Computed values

HSE06 predicts that Bi3Ni2CoO8 [Pmc21, No. 26] has a maximum on-site magnetic moment of 2.80 μB, a saturation magnetization of 0.00 T and an energetic preference for ferromagnetism over the lowest-lying alternative ordering of -105 meV per magnetic atom.